Computed values

unimolecular decomposition of Mo(O)H(g) to MoH(g) and O(g) by B2GP-PLYP-D3(BJ)//ωB97X-D3(BJ) (remark: not checked against measurements) → bond strength (BDE, 0 K) 6.07 eV
gas-phase dissociation Mn(MeCp)(CO) → Mn(MeCp) + CO by B2GP-PLYP-D3(BJ)//ωB97X-D3(BJ) (remark: not checked against measurements; spin-contaminated) → bond strength (BDE, 0 K) 0.34 eV
unimolecular decomposition of SnCl2(CO)(g) to SnCl(CO)(g) and Cl(g) by r2SCAN-D4//ωB97X-D3(BJ) (remark: not checked against measurements) → bond strength (BDE, 0 K) 3.70 eV
bond breaking in a free IrO molecule to give neutral Ir and O atoms by CCSD(T)//ωB97X-D3(BJ) (remark: not checked against measurements; some of this molecule's thresholds have a large triples correction; includes a large, rough spin-orbit shift; a ground state's spin is unsure) → bond strength (BDE, 0 K) 4.63 eV
gas-phase dissociation Mo(NtBu)2(NH2)2 → Mo(NtBu)2(NH2) + NH2 by PBE0-D3(BJ)//ωB97X-D3(BJ) (remark: not checked against measurements) → bond strength (BDE, 0 K) 3.56 eV
gas-phase dissociation SiF3(Me-amd) → SiF3 + Me-amd, Me-amd: N,N'-dimethylacetamidinato by ωB97M-V//ωB97X-D3(BJ) (remark: not checked against measurements) → bond strength (BDE, 0 K) 4.79 eV
bond scission in a free Si(CF3)3 molecule to form Si(CF3)2 and CF3 by B2GP-PLYP-D3(BJ)//ωB97X-D3(BJ) (remark: not checked against measurements) → bond strength (BDE, 0 K) 2.27 eV
unimolecular decomposition of ZrH3Cl(g) to ZrH2Cl(g) and H(g) by B2GP-PLYP-D3(BJ)//ωB97X-D3(BJ) (remark: not checked against measurements; a structure keeps a stray imaginary mode) → bond strength (BDE, 0 K) 2.97 eV
gas-phase dissociation GaMeI → GaMe + I by B2GP-PLYP-D3(BJ)//ωB97X-D3(BJ) (remark: not checked against measurements) → bond strength (BDE, 0 K) 1.78 eV
the gas-phase dissociation Rh(acac)(chd) → Rh(acac) + chd, acac: acetylacetonato, chd: 1,3-cyclohexadiene by ωB97M-V//ωB97X-D3(BJ) (remark: not checked against measurements; a ground state's spin is unsure; spin-contaminated) → bond strength (BDE, 0 K) 2.94 eV
unimolecular decomposition of ReOBr(g) to ReO(g) and Br(g) by r2SCAN-D4//ωB97X-D3(BJ) (remark: not checked against measurements; a ground state's spin is unsure; lacks the spin-orbit correction) → bond strength (BDE, 0 K) 4.37 eV
gas-phase dissociation InH2(NMe2) → InH(NMe2) + H by B2GP-PLYP-D3(BJ)//ωB97X-D3(BJ) (remark: not checked against measurements) → bond strength (BDE, 0 K) 2.97 eV
gas-phase dissociation GeCl2(OtBu) → GeCl2 + OtBu by r2SCAN-D4//ωB97X-D3(BJ) (remark: not checked against measurements) → bond strength (BDE, 0 K) 1.79 eV
gas-phase dissociation MoCl3(NCMe) → MoCl3 + MeCN, NCMe: acetonitrile by PBE0-D3(BJ)//ωB97X-D3(BJ) (remark: not checked against measurements) → bond strength (BDE, 0 K) 0.81 eV
unimolecular decomposition of CHFClBr(g) to CHClBr(g) and F(g) by ωB97M-V//ωB97X-D3(BJ) (remark: not checked against measurements) → bond strength (BDE, 0 K) 4.64 eV
the gas-phase dissociation RhMe(CO)2 → RhMe(CO) + CO by B2GP-PLYP-D3(BJ)//ωB97X-D3(BJ) (remark: not checked against measurements) → bond strength (BDE, 0 K) 1.55 eV
the gas-phase dissociation SnF4(AsH3) → SnF3(AsH3) + F by PBE0-D3(BJ)//ωB97X-D3(BJ) (remark: not checked against measurements) → bond strength (BDE, 0 K) 4.47 eV
the gas-phase dissociation Pt(MeCp) → Pt + MeCp by ωB97M-V//ωB97X-D3(BJ) (remark: not checked against measurements; a ground state's spin is unsure) → bond strength (BDE, 0 K) 2.34 eV
gas-phase dissociation InMe2(OMe) → InMe(OMe) + CH3 by B2GP-PLYP-D3(BJ)//ωB97X-D3(BJ) (remark: not checked against measurements) → bond strength (BDE, 0 K) 2.55 eV
gas-phase dissociation SnH(OMe)3 → SnH(OMe)2 + OCH3 by ωB97M-V//ωB97X-D3(BJ) (remark: not checked against measurements) → bond strength (BDE, 0 K) 3.22 eV
gas-phase dissociation Zr(NMe2)2(OH) → Zr(NMe2)(OH) + NMe2 by B2GP-PLYP-D3(BJ)//ωB97X-D3(BJ) (remark: not checked against measurements; a ground state's spin is unsure) → bond strength (BDE, 0 K) 4.10 eV
unimolecular decomposition of HfOF(g) to HfF(g) and O(g) by PBE0-D3(BJ)//ωB97X-D3(BJ) (remark: not checked against measurements) → bond strength (BDE, 0 K) 7.29 eV
gas-phase dissociation TiCp(OMe) → Ti(OMe) + Cp by ωB97M-V//ωB97X-D3(BJ) (remark: not checked against measurements; a ground state's spin is unsure) → bond strength (BDE, 0 K) 4.57 eV
gas-phase dissociation GeMeEt → GeEt + CH3 by CCSD(T)//ωB97X-D3(BJ) (remark: not checked against measurements) → bond strength (BDE, 0 K) 2.74 eV
the gas-phase dissociation PH2(OEt) → PH2 + OEt by CCSD(T)//ωB97X-D3(BJ) (remark: not checked against measurements; a structure keeps a stray imaginary mode) → bond strength (BDE, 0 K) 3.39 eV
gas-phase dissociation PGMEA → CH3OCH2C(CH3)OC(O)CH3 + H, parent molecule: 1-methoxy-2-propyl acetate by PBE0-D3(BJ)//ωB97X-D3(BJ) (remark: not checked against measurements) → bond strength (BDE, 0 K) 3.97 eV
gas-phase dissociation GaMe3(CO) → GaMe2(CO) + CH3 by r2SCAN-D4//ωB97X-D3(BJ) (remark: not checked against measurements) → bond strength (BDE, 0 K) 2.49 eV
unimolecular decomposition of WF4(OH)(g) to WF3(OH)(g) and F(g) by r2SCAN-D4//ωB97X-D3(BJ) (remark: not checked against measurements) → bond strength (BDE, 0 K) 5.08 eV
gas-phase dissociation Mo(O)Et → MoEt + O by CCSD(T)//ωB97X-D3(BJ) (remark: not checked against measurements; some of this molecule's thresholds have a large triples correction) → bond strength (BDE, 0 K) 6.21 eV
gas-phase dissociation HfF4(SMe2) → HfF3(SMe2) + F by PBE0-D3(BJ)//ωB97X-D3(BJ) (remark: not checked against measurements) → bond strength (BDE, 0 K) 6.82 eV
the gas-phase dissociation Ir(C5Me5)(cod) → Ir(cod) + C5Me5, cod: 1,5-cyclooctadiene by ωB97M-V//ωB97X-D3(BJ) (remark: not checked against measurements) → bond strength (BDE, 0 K) 5.19 eV
the gas-phase dissociation Sb(iPr)Cl2 → SbCl2 + iPr by PBE0-D3(BJ)//ωB97X-D3(BJ) (remark: not checked against measurements) → bond strength (BDE, 0 K) 2.20 eV